First-principles data

monoclinic SBr₃Cl in No. 7 by rev-vdW-DF2 → theoretical band-gap energy 1.58 eV
hexagonal HgCs₃AsS in No. 186 by r2SCAN+rVV10 → magnetic moment per atom 0.00 μB/atom
tetragonal ReNaO₂F₄ in No. 113 by r2SCAN+rVV10 → theoretical band-gap energy 3.79 eV
BeB2C2 in Pbcm by a learned potential, Reuss's bound at 300 K, on a structure that the potential relaxed and DFT didn't → Reuss-averaged bulk modulus BR at 300 K (ML potential) 147.8 GPa